InGaPSb [Pmm2, orthorhombic], -2.4% (001) biaxial strain, out-of-plane dimension fixed by GGA-PBE (remark: without LO-TO splitting) → highest-frequency Γ mode without LO–TO splitting 306 cm^-1
ZrSi5C6 [P31m, trigonal] by GFN1-xTB (tight binding) (remark: without LO-TO splitting) → highest-frequency Γ mode without LO–TO splitting 792 cm^-1
Al5Co2MnPtCu [Pm, monoclinic] by PET-OMat-S (machine-learned potential) (remark: without LO-TO splitting) → highest-frequency Γ mode without LO–TO splitting 379 cm^-1
TiSiC2 [P3m1], +2% biaxial strain in the (0001) plane, other dimensions held by GGA-PBE (remark: without LO-TO splitting) → highest-frequency Γ mode without LO–TO splitting 685 cm^-1